Simulation summary

According to HISS, an O vacancy with added 2 H near the interface of amorphous Al2O3 on SnO(001) (depth in a-Al₂O₃ = 1.1 Å, relative to interface 1) (remark: one site in one model; shallow levels aren't counted) has a stable charge across the gap of SnO of 0.00 e.